DFT results

Task: estimate the ωB97M-V//ωB97X-D3(BJ) result for the gas-phase dissociative electron attachment e⁻ + IrCp(C4H6) → IrCp⁻ + 1,3-C4H6 (ligand: butadiene) (remark: not checked against measurements).
Answer: thermochemical threshold energy at 0 K 3.56 eV

Task: estimate the ωB97M-V//ωB97X-D3(BJ) result for the gas-phase dissociative ionization e⁻ + FeCp(CO) → Fe(CO) + Cp⁺ + 2 e⁻ (remark: not checked against measurements; a ground state's spin is unsure).
Answer: thermochemical threshold energy at 0 K 12.44 eV

Task: estimate the B2GP-PLYP-D3(BJ)//ωB97X-D3(BJ) result for the gas-phase dissociative electron attachment e⁻ + SiH3(NEt2) → SiH3 + NEt2⁻ (remark: not checked against measurements).
Answer: thermochemical threshold energy at 0 K 3.08 eV

Q: What does PBE0-D3(BJ)//ωB97X-D3(BJ) give for the gas-phase DEA channel SnH2(OH2) + e⁻ → SnH(OH2)⁻ (as loosely bound fragments) + H (remark: not checked against measurements)?
A: The thermochemical threshold energy at 0 K is 1.38 eV.

Q: What does ωB97M-V//ωB97X-D3(BJ) give for the gas-phase dissociative electron attachment e⁻ + ZnHPh → ZnPh⁻ + H (remark: not checked against measurements)?
A: The thermochemical threshold energy at 0 K is 2.22 eV.

Q: What does PBE0-D3(BJ)//ωB97X-D3(BJ) give for the gas-phase dissociative electron attachment e⁻ + SeOCl → SeCl + O⁻ (remark: not checked against measurements)?
A: The thermochemical threshold energy at 0 K is 2.58 eV.

Q: What does ωB97M-V//ωB97X-D3(BJ) give for TaF2Cl2⁻ formation by electron attachment to gas-phase TaF2Cl3 with loss of a neutral chlorine atom (remark: not checked against measurements)?
A: The thermochemical threshold energy at 0 K is 1.91 eV.

Q: What does PBE0-D3(BJ)//ωB97X-D3(BJ) give for the gas-phase dissociative electron attachment e⁻ + HNiPr2 → (CH3)2CHNHCH(CH2)CH3⁻ + H (parent molecule: diisopropylamine) (remark: not checked against measurements)?
A: The thermochemical threshold energy at 0 K is 3.95 eV.

Q: What does B2GP-PLYP-D3(BJ)//ωB97X-D3(BJ) give for the electron-induced dipolar dissociation of gaseous ICN into CN⁻ and I⁺ (parent molecule: cyanogen iodide) (remark: not checked against measurements)?
A: The thermochemical threshold energy at 0 K is 9.72 eV.

Task: estimate the B2GP-PLYP-D3(BJ)//ωB97X-D3(BJ) result for the gas-phase electron-impact dissociative ionization e + CHF2CHF2 → CHF2⁺ + CHF2 + 2e (parent molecule: 1,1,2,2-tetrafluoroethane) (remark: this method's mean absolute error is over its lab check's limit).
Answer: thermochemical threshold energy at 0 K 12.58 eV

Q: What does ωB97M-V//ωB97X-D3(BJ) give for TiH⁻ formation by electron attachment to gas-phase TiHCl with loss of a neutral chlorine atom (remark: not checked against measurements)?
A: The thermochemical threshold energy at 0 K is 4.23 eV.

Task: estimate the ωB97M-V//ωB97X-D3(BJ) result for the gas-phase dissociative electron attachment e⁻ + CMe → C⁻ + CH3 (remark: not checked against measurements).
Answer: thermochemical threshold energy at 0 K 2.47 eV

Task: estimate the r²SCAN-D4//ωB97X-D3(BJ) result for the gas-phase dissociative ionization e⁻ + EtCOOH → C2H5 + HOCO⁺ + 2 e⁻ (parent molecule: propionic acid).
Answer: thermochemical threshold energy at 0 K 11.82 eV

Q: What does r²SCAN-D4//ωB97X-D3(BJ) give for the gas-phase dissociative electron attachment e⁻ + MoEtCl4 → MoCl4⁻ + C2H5 (remark: not checked against measurements)?
A: The thermochemical threshold energy at 0 K is -1.63 eV.

Q: What does PBE0-D3(BJ)//ωB97X-D3(BJ) give for dissociative electron capture by gaseous PtBr2(CO)2 to form the PtBr2(CO)⁻ anion and neutral CO (remark: not checked against measurements)?
A: The thermochemical threshold energy at 0 K is -1.33 eV.

Task: estimate the r²SCAN-D4//ωB97X-D3(BJ) result for dissociative electron attachment to gas-phase Rh(allyl) yielding allyl⁻ and Rh (remark: not checked against measurements; a ground state's spin is unsure; an atom's spin-orbit lowering may be too small).
Answer: thermochemical threshold energy at 0 K 2.65 eV